We ran r²SCAN ΔSCF on r²SCAN+rVV10 geometries on a Br atom (bonded to Hf; one of 4 alike) of intact adsorbed HfBr4 on β-Si3N4(0001) with 6.0 F and 6.0 NH per nm² (coverage 0.67 per nm²) (remark: not checked against measurements) and found that its Br 3d5/2 binding energy minus that of Br bonded to Hf in gaseous HfBr4 is -1.31 eV, its Br 3d5/2 binding-energy shift excluding final-state relaxation, relative to Br bound to Hf in gaseous HfBr4 is -0.45 eV and its final-state component ΔE_final of the Br 3d5/2 shift from Br bonded to Hf in HfBr4 gas is -0.86 eV.
We ran DFT-r2SCAN on an In atom (with a share of the trapped electrons; neighbours O at 2.15, 2.17, 2.21 and 2.27 Å; nearest metal In at 3.02 Å; 1.74 Å from the defect) at an O vacancy holding one H (charge -1; as H on metal; the missing O was bonded to 4 In; nearest metals In at 1.7 Å, In at 2.3 Å, In at 2.4 Å, In at 2.7 Å and In at 3.2 Å) in amorphous oxide of In and Ga in the atomic ratio 3:1 (remark: a learned potential made the glass; it may ionize in a larger cell; metals trap two of the electrons, and in HSE06 such forms are almost never as stable as charge +1) and found that its change in s-orbital occupation in the atomic sphere relative to the same atom in the defect-free structure is 0.11.
We ran DFT-r2SCAN on Ga-vacancy defect near the interface of a pseudomorphically strained Al0.5Ga0.5N epilayer on GaN(0001) (3.6 Å into the GaN from interface 1, the Ga face, (0001), of GaN against Al0.5Ga0.5N, at a site bonded to 4 N) (remark: one site in one model; one charge is only metastable; the defect moves or rebonds away from this site; includes a wider rearrangement of the stack; the same calculation in HSE06 missed its lab check) and found that its +4/+3 CTL relative to the GaN VBM is -0.42 eV.
When Au migration by the vacancy mechanism in IrSi (space group Pnma) (on Si's site, paired with a vacancy of Si, axes b < a < c) is calculated with DFT-r2SCAN (remark: not checked against measurements), the solute–vacancy binding enthalpy at 0 K (positive when the pair is bound) is 0.62 eV.
When Al on Si's site next to Si on Hf's site in HfSiO4 (space group I41/amd) (charge -2, spin 1/2, about C1 symmetry, nucleus: Hf with 8 O at 2.07 to 2.25 Å, 3.15 Å from the atom with the most spin) is calculated with DD-PBE0 on HSE06 geometries, the Voronoi atomic spin population ρ is 0.002 electrons.
We ran RPBE//r²SCAN+rVV10 on the removal of one surface atom as SiCl4(g) on 4H-SiC(11-20), clean before adsorbing 14.9 Cl nm⁻² (1.07 nm² cell) (remark: not checked against measurements; a rebuilt layer, which a real surface needn't reach; an upper bound) and found that its lowest removal energy found among the sites, with any ligands supplied by the surface is -0.96 eV.
When the metathesis reaction MoO2F2 + SiH2I2 → MoO2FI + SiH2FI in the gas phase is calculated with ωB97X-D3(BJ), the ΔrS(298 K, 1 bar) is 12.3 J/(mol K) and the ΔZPVE from reactants to products is 1.2 kJ mol⁻¹.
We ran r²SCAN ΔSCF on a H–Mo defect pair (H_i–Mo_W) in 2H-Se2W (space group No. 194) (2H polytype, at the measured lattice, charge +1, atom: W with 1 H at 1.91 Å and 6 Se at 2.52 to 2.55 Å, 1.9 Å from the defect) (remark: such values missed their lab check, which had only other elements) and found that its EB(W 4f) − EB(W 4f, perfect crystal) is 0.73 eV, its initial-state W 4f binding-energy shift with respect to the pristine crystal is 0.70 eV and its core-hole screening component of the tungsten 4f XPS chemical shift vs. the defect-free crystal is 0.03 eV.
When a Ta–La defect pair (TaZr–LaZr) in monoclinic O2Zr (space group No. 14) (charge 0, atom: O with 1 Ta at 1.96 Å and 2 Zr at 2.16 to 2.21 Å, 2.0 Å from the defect) is calculated with DFT-r2SCAN, the ground-state q_Bader(O) is -1.26 e and the change in O Bader charge relative to the perfect crystal is 0.04 e.
We ran LC-ωPBE-D3(BJ)/SMD//B3LYP-D4 on the aqueous cleavage of the Si-H bond of Si(OSiH3)(SiH3)2-H (a cluster model of silicon's native oxide) by acid hydrolysis with H3O⁺ (3 further explicit waters, etchant at 1 mol/L, direct path with no adduct) (remark: this method missed its lab check; a structure keeps a stray imaginary mode; probably too high, as the hydronium must stay beside the bond) and found that its Gibbs free energy of activation for Si–O bond formation, Si–H bond cleavage and 3 H transfers at 25 °C relative to the separated reactants is 128.7 kJ mol⁻¹.
When a Zr–La defect pair (ZrHf–LaHf) in m-HfO2 (charge 0, spin 1/2, about C1 symmetry, nucleus: Hf with 7 O at 2.02 to 2.29 Å, 3.89 Å from the atom with the most spin) is calculated with r²SCAN on HSE06 geometries (remark: the isotropic part lacks core polarization), the ¹⁷⁷Hf Fermi contact hyperfine interaction is 1.41 MHz and the ¹⁷⁷Hf anisotropic hyperfine parameter b (A∥ = a + 2b) is 3.24 MHz.
We ran DLPNO-CCSD(T)/CBS//B3LYP-D4 plus ωB97M-V/SMD solvation on the aqueous-phase H2O2/HCl oxidation of the Si–Si bond in a SiHF2-SiH3 cluster representing silicon (3 further explicit waters, etchant at 1 mol/L, its parts already together, multistep oxidation) (remark: this method missed its lab check; in ωB97M-V/SMD it lies below a neighboring minimum, so is no barrier from that side) and found that its Gibbs free energy of the first transition state (Si-O bond formation and H transfer) relative to the separated reactants at 25 °C is 52.5 kJ mol⁻¹.
We ran ωB97X-D3(BJ) on the reactant complex of the gas-phase addition MoOCl4 + SiH3N(CH3)2 → Mo(N(CH3)2)(SiH3O)Cl4 (singlet) and found that its S − S(separated reactants) at 298 K and 1 bar is -194.2 J/(mol K) and its sum of Hirshfeld charges on the atoms of the first reactant is -0.15 e.
We ran CCSD(T) with measured sublimation enthalpies on the overall reaction Pt(CH3)2(CO)2(g) + H2(g) = Pt(s) + 2CO(g) + 2CH4(g) and found that its ΔH_rxn(298 K) is -1.43 eV.
We ran HISS on a vacancy of Al next to a vacancy of N in wurtzite AlN (space group P63mc) (net spin 0 μB at charge +2 and 1 μB at charge +1) (remark: the spin is unsure; may be a broken-symmetry spin state; from an extrapolated curve; such barriers missed their lab check, and real ones can be far lower) and found that its classical thermal barrier for hole capture from the 1D configuration-coordinate model, starting charge state +1 is 0.24 eV.
When gaseous MoO2Cl(NEt2) (name: chloro(diethylamido)dioxomolybdenum) is calculated with binary-encounter-Bethe (BEB) theory on G0W0 levels//ωB97X-D3(BJ) (remark: not checked against measurements), the electron-impact total ionization cross section (TICS) at 10 eV is 0.0344 Å², the electron-impact total ionization cross section (TICS) at 12 eV is 0.416 Å², the electron-impact total ionization cross section (TICS) at 15 eV is 2.50 Å², the electron-impact total ionization cross section (TICS) at 20 eV is 7.79 Å², the electron-impact total ionization cross section (TICS) at 30 eV is 15.6 Å² and the electron-impact total ionization cross section (TICS) at 50 eV is 22.3 Å².
When polar orthorhombic (Pca21) ZrO2 with La on 6.25% of the cation sites and Nb on 6.25% of the cation sites (clamped to the polar phase's (001) plane at 0% biaxial strain, in its own lowest orientation, one quasi-random Zr28La2Nb2O64 cell) is calculated with DFT (LDA) (remark: not checked against measurements), the calculated band gap Eg (counting any defect levels) is 3.12 eV.
We ran rev-vdW-DF2//r²SCAN+rVV10 on the etch step (*O)SiF3 + Cl2(g) → *OCl + SiClF3(g) (Cl2 breaking the last Si-O back bond; once the site has reacted with 1 HF) on amorphous SiO2 surface with a coverage of 4.1 OH/nm² (at the Si that starts bonded to F at 1.56, F at 1.57, F at 1.58 and O at 1.59 Å, whose 1.59 Å bond breaks, 1.45 nm² cell) (remark: not checked against measurements; one patch of a glass that a learned potential made; one site of one small amorphous model; the surface is metastable, as it has a lower form) and found that its initial-state adsorption energy Ead (negative for binding) is -0.38 eV, its energy of reaction for infinitely separated reactants and products is 1.36 eV, its reaction energy from separated reactants to adsorbed products is 1.03 eV and its desorption energy of the gas-phase product is 0.33 eV.
We ran RPBE//rev-vdW-DF2 on the reaction O2* → 2 O* on Rh(111) precovered with 2.5 Me-amd per nm² (1.57 nm² cell, Me-amd: N,N'-dimethylacetamidinate) (remark: any barrier to entering the layer is left out) and found that its transition-state energy relative to the gas-phase reactant is -0.96 eV.
When Si2H6 adsorbed on Si-terminated tetragonal MoSi2(112) precovered with 1.8 C6H6 per nm² (1.65 nm² cell) is calculated with r²SCAN+rVV10//rev-vdW-DF2 (remark: the same calculation in rev-vdW-DF2 missed its lab check on clean surfaces; the clean surface's cell may differ in width), the adsorption energy penalty vs. the clean surface (positive = weaker binding) is -0.11 eV.
We ran rev-vdW-DF2 on the reaction Ir(hfac)(CO)2* → Ir(hfac)(CO)* + CO* on Ir(211) precovered with 4.4 Al per nm² (1.82 nm² cell, hfac: hexafluoroacetylacetonate) (remark: this method missed its lab check on clean surfaces' barriers; the clean surface's value is doubtful) and found that its change in transition-state energy from the clean surface, with both energies relative to the gas is -0.99 eV.
When a Mg-on-Si substitution (MgSi) in NbSi2 (space group No. 180) is calculated with DFT-r2SCAN (remark: not checked against measurements), the heat of solution of magnesium (references: bulk Mg and bulk Si) is 1.37 eV.
When an ordered monolayer of the phosphonic acid C12H27O3P (R-PO(OH)2 → RPO3H* + H*, R = dodecyl, H* on a surface anion) on bare tetragonal SrTiO3(001), TiO2-ended is calculated with rev-vdW-DF2 (remark: not checked against measurements; a small difference, which magnifies errors), the differential reaction energy per molecule from 2.20 to 3.30 molecules/nm² (negative = favorable) is -4.5 eV.
We ran optB88-vdW//rev-vdW-DF2 on the reaction Ru(acac)2(CO)2* → Ru(CH3C(O)CHC(CH2)O)(acac)(CO)2* + H* on Ru(10-15) precovered with 8.9 H per nm² (1.69 nm² cell, acac: acetylacetonate) (remark: the same calculation in rev-vdW-DF2 missed its lab check on clean surfaces' barriers) and found that its activation energy from the adsorbed reactant is 0.82 eV.